DFT results

Crystal  System  Method  Remark  Stable charge state q for E_F = E_V (Si) [e]
single Si vacancy in the near-interface region of SiO2 on (111)-oriented Si  0.9 Å into the Si from interface 1, at a site bonded to 1 O + 3 Si  TASK  one site in one model; shallow levels aren't counted; includes a wider rearrangement of the stack; the carrier is trapped on other atoms nearby; its rebonding leaves an atom further out short of a bond; a broken-symmetry spin state  0.00